DFT results

compound  space group  method  remark  heat of formation [eV/atom]
In<sub>3</sub>Au<sub>3</sub>Hf<sub>2</sub>  Amm2  r2SCAN  doubtful: it includes the strain energy of another functional's geometry  -0.27
Pt<sub>2</sub>Y<sub>2</sub>PSb  R3m  PBE  -  -1.12
Cr<sub>2</sub>ScGe<sub>2</sub>  P2/c  PBE  -  -0.25
In<sub>2</sub>Ti<sub>4</sub>CO  P-3m1  LDA  doubtful: it includes the strain energy of another functional's geometry  -1.19